Simulation summary

Formula & Space group & Case & Method & Relative change in volume ΔV/V$_{0}$ [%] \\
\hline
NbYSe$_{2}$Te$_{2}$ & P$\bar{6}$m2 & at 6 GPa & r2SCAN+D3(BJ) & -10.87 \\
NiRuSi$_{4}$ & R$\bar{3}$m & at 5 GPa & PBEsol & -2.787 \\
ScYO$_{3}$ & R$\bar{3}$c & at 4.5 GPa & r²SCAN & -2.614 \\
Ge$_{2}$SbAlTe$_{5}$ & P3m1 & at 1.5 GPa & rVV10 & -3.365 \\
Cr$_{2}$PAs & P$\bar{6}$m2 & at 4.5 GPa & PBE & -4.099 \\
Ba2PbSn3O9 & P4/mmm & at 2.5 GPa & r²SCAN & -1.474 \\
Cd$_{5}$S$_{2}$Se$_{2}$Te & I$\bar{4}$m2 & at 2 GPa & PBEsol & -3.406 \\
ZrCaO$_{2}$I$_{2}$ & P4mm & at 0.5 GPa & PBE+D3(BJ) & -1.490 \\
Bi$_{5}$Pb & P$\bar{6}$2m & at 3 GPa & PBEsol & -4.542 \\
GeSnN2 & R-3m & at 2.5 GPa & r²SCAN & -1.538 \\
CrTiCa$_{2}$O$_{6}$ & P4/mmm & at 4 GPa & PBE & -2.130 \\
NiMnAsBr & P3m1 & at 8 GPa & PBEsol & -10.14 \\
Al$_{3}$Zr$_{3}$C$_{5}$ & P6$_{3}$/mmc & at 4.5 GPa & r²SCAN & -2.076 \\
Ni$_{4}$GeSi & P$\bar{6}$m2 & at 5 GPa & PBEsol & -2.215 \\
As$_{3}$Ga$_{3}$N$_{4}$Sb$_{2}$ & P3m1 & at 1 GPa & r2SCAN+rVV10 & -2.271 \\
AgZr$_{2}$ & I4/mmm & at 1.5 GPa & PBEsol & -1.323 \\
Bi$_{2}$LiKO$_{6}$ & R32 & at 6 GPa & PBEsol & -5.206 \\
Cu$_{2}$AsCl & P$\bar{6}$m2 & at 2 GPa & PBE+D3(BJ) & -4.675 \\
Mg2CdFeO4 & P4/mmm & at 5 GPa & PBEsol & -4.194 \\
NiCoMo$_{2}$P$_{2}$ & P$\bar{6}$2m & at 6 GPa & PBE & -2.285 \\
ZnHgS$_{2}$ & P3m1 & at 3 GPa & PBEsol & -4.097 \\
Pd$_{2}$Ge & P6$_{3}$/mmc & at 3 GPa & PBE & -1.941 \\
In5AlP6 & P-4m2 & at 6 GPa & PBEsol & -7.041 \\
Fe$_{3}$LaBa$_{2}$O$_{9}$ & P$\bar{3}$m1 & at 2.5 GPa & LDA & -1.250 \\
ReWS$_{2}$Se$_{2}$ & P$\bar{6}$m2 & at 4 GPa & PBE+D3(BJ) & -6.311 \\
CoRuSi$_{4}$ & R$\bar{3}$m & at 7.5 GPa & PBEsol & -3.627 \\
GeSi$_{2}$C$_{2}$ & R3m & at 1.5 GPa & rev-vdW-DF2 & -1.459 \\
Hf2SnO6 & P-3m1 & at 2.5 GPa & PBEsol & -0.992 \\
Ni3Cu3Sn2 & R-3m & at 8 GPa & PBE & -4.983 \\
La2S2Te & I4/mmm & at 6 GPa & PBEsol & -11.05 \\
ZrSiSe$_{4}$ & P$\bar{4}$m2 & at 2 GPa & PBEsol & -2.681 \\
Pb2MnHgO4 & P4/mmm & at 7.5 GPa & PBE & -15.18 \\